Simulation summary

Ni at the Σ3(112)[1-10] symmetric tilt GB in fcc Rh, substituting for Rh, 5.65 solute atoms per nm² / r²SCAN / shortest Ni–Rh interatomic distance: 2.48 angstrom / nearest-neighbour Ni–Ni spacing (minimum): 2.69 angstrom / Bader charge on the nickel solute: 0.20 e / dilation normal to the GB plane relative to the clean GB: -0.16 angstrom